PBE0-D3(BJ)//ωB97X-D3(BJ) predicts that the gas-phase dissociative electron attachment e⁻ + Sn(NHMe)(NEtMe) → Sn(NHMe) + NEtMe⁻ (remark: not checked against measurements) has a thermochemical threshold energy at 0 K of 2.01 eV.
DFT-LDA predicts that Yb-doped wurtzite AlN with Yb on 16.7% of cation sites (single-domain, fully relaxed Al40Yb8N48 supercell, one special quasi-random structure) (remark: not checked against measurements) has a piezoelectric constant e33 of 2.02 C/m², a piezoelectric constant e31 of -0.77 C/m², a piezoelectric constant e15 of -0.37 C/m² and a piezoelectric constant e31,f of a clamped film of -1.70 C/m².